Computed values

formula, space group, case, theory, remark, result
intermetallic Co2CuSn, "Fm-3m, cubic", -, r²SCAN, -, electronic DOS in a window of about ±0.2 eV centered on the Fermi energy 0.665 states/eV per atom; mean magnitude of the group velocity on the Fermi surface 3.149 10⁵ m/s
intermetallic Ta6NiPt, "Pm-3, cubic", -, HISS+SOC, -, electronic DOS in a window of about ±0.2 eV centered on the Fermi energy 0.715 states/eV per atom
B20 PtAl, -, "[110] axis strained by +1.5%, remaining dimensions unchanged", r2SCAN+SOC, -, electronic DOS in a window of about ±0.2 eV centered on the Fermi energy 0.195 states/eV per atom; strain energy 3.071 meV/atom; stress along the uniaxial loading direction (positive for tension) 4.412 GPa
Cd2WNbN4 (cadmium tungsten niobium nitride), "P-6m2, hexagonal", -, DFT-LDA, -, electronic DOS in a window of about ±0.2 eV centered on the Fermi energy 0.358 states/eV per atom
CoNi3GeSi3, "Pm, monoclinic", -, r2SCAN+rVV10, -, electronic DOS in a window of about ±0.2 eV centered on the Fermi energy 0.262 states/eV per atom
intermetallic MgMnIrPt, "F-43m, cubic", -, HSEsol, not the ground state, electronic DOS in a window of about ±0.2 eV centered on the Fermi energy 0.303 states/eV per atom; spin polarisation in the vicinity of the Fermi level 13.84 %; G_VRH 79.11 GPa; Young's modulus (Voigt–Reuss–Hill average) 206.3 GPa; elastic constant C11 234.5 GPa; elastic constant C12 146.3 GPa
intermetallic WMoCo, "Imm2, orthorhombic", -, GGA-PBEsol, -, electronic DOS in a window of about ±0.2 eV centered on the Fermi energy 1.226 states/eV per atom; mean magnitude of the group velocity on the Fermi surface 2.547 10⁵ m/s; G_VRH 47.92 GPa; Young's modulus (Voigt–Reuss–Hill average) 135.8 GPa; Poisson's ratio (Voigt–Reuss–Hill average) 0.417; longitudinal wave speed c_L in a polycrystal 4.981 km/s
TaRh5, Cmmm, -, DFT-LDA, -, electronic DOS in a window of about ±0.2 eV centered on the Fermi energy 0.828 states/eV per atom
ZrV2Se4, Cm, -, GGA-PBEsol, -, electronic DOS in a window of about ±0.2 eV centered on the Fermi energy 0.524 states/eV per atom; spin polarisation in the vicinity of the Fermi level 12.37 %; largest atomic spin magnetic moment 1.845 Bohr magnetons
intermetallic Nb3Ru, "Cmcm, orthorhombic", +3% biaxial (001) strain at constant perpendicular cell length, r²SCAN, -, electronic DOS in a window of about ±0.2 eV centered on the Fermi energy 0.587 states/eV per atom; strain energy 39.74 meV/atom; average in-plane stress (tensile positive) 12.34 GPa
TaNb3Pd2Si4, Cm, -, r2SCAN+rVV10, -, electronic DOS in a window of about ±0.2 eV centered on the Fermi energy 0.287 states/eV per atom
intermetallic Mo3Pd, "Pm-3n, cubic", constrained to the Nb3Pd lattice, r²SCAN, -, electronic DOS in a window of about ±0.2 eV centered on the Fermi energy 1.167 states/eV per atom; G_VRH 44.11 GPa; Young's modulus (Voigt–Reuss–Hill average) 120.1 GPa; elastic constant C11 270.7 GPa; elastic constant C12 81.59 GPa; elastic constant C44 24.99 GPa
FeCuSe3 (iron copper selenide), "R-3, rhombohedral", -, r²SCAN, -, electronic DOS in a window of about ±0.2 eV centered on the Fermi energy 0.680 states/eV per atom; largest atomic spin magnetic moment 1.890 Bohr magnetons
KPrS2 (potassium praseodymium sulfide), "R-3m, rhombohedral", -1.6% (0001) biaxial strain, vdW-DF2, "doubtful: the cells may be in different spin or electronic states, so their differences needn't come from the stated change", electronic DOS in a window of about ±0.2 eV centered on the Fermi energy 1.585 states/eV per atom; mean magnitude of the group velocity on the Fermi surface 0.542 10⁵ m/s
Mg6Pd2AlGa, Pmm2, +1% uniaxial strain along [010], HSE, -, electronic DOS in a window of about ±0.2 eV centered on the Fermi energy 0.300 states/eV per atom; stress along the uniaxial loading direction (positive for tension) 0.902 GPa
Ca2MgHgAs4, I-4m2, -, SOGGA, -, electronic DOS in a window of about ±0.2 eV centered on the Fermi energy 0.201 states/eV per atom
Ag2InSbSe4, "I-4m2, tetragonal", +0.5% (001) biaxial strain, r²SCAN, -, electronic DOS in a window of about ±0.2 eV centered on the Fermi energy 0.236 states/eV per atom; strain energy 0.488 meV/atom; average in-plane stress (tensile positive) 0.669 GPa
intermetallic CdZn5, "Cmmm, orthorhombic", -, WC, -, electronic DOS in a window of about ±0.2 eV centered on the Fermi energy 0.299 states/eV per atom
ordered In0.5Ga0.5As0.5Sb0.5, "Pmmm, orthorhombic", -, GGA-PBEsol, -, electronic DOS in a window of about ±0.2 eV centered on the Fermi energy 0.494 states/eV per atom; mean magnitude of the group velocity on the Fermi surface 7.412 10⁵ m/s
KAgCl3 (potassium silver chloride), "R-3c, rhombohedral", -, r²SCAN, -, electronic DOS in a window of about ±0.2 eV centered on the Fermi energy 0.267 states/eV per atom
Y4PtGa3, Imm2, at 2 GPa, r2SCAN+SOC, -, electronic DOS in a window of about ±0.2 eV centered on the Fermi energy 0.611 states/eV per atom
Pd2Pt6In, Imm2, -, GGA-PBEsol, -, electronic DOS in a window of about ±0.2 eV centered on the Fermi energy 1.029 states/eV per atom
Hf2TiSe3Te3, P3m1, -, MS1, "doubtful: the average over energy may be far from the value at the Fermi level itself, and can even change the other way", electronic DOS in a window of about ±0.2 eV centered on the Fermi energy 0.236 states/eV per atom
intermetallic Zr8W, "I4/mmm, tetragonal", +1% (001) biaxial strain, HSE12, -, electronic DOS in a window of about ±0.2 eV centered on the Fermi energy 1.153 states/eV per atom